DFT results

According to WC, HfAgZn2 (space group Fm-3m) has a DOS within ~0.2 eV of E_F of 0.464 states/eV per atom and a mean carrier speed at the Fermi energy of 5.293 10⁵ m/s.
According to SevenNet-l3i5 (machine-learned potential), Ag3Mn3VS8 (space group #166) has an average volume per atom of 18.8 Å3/atom.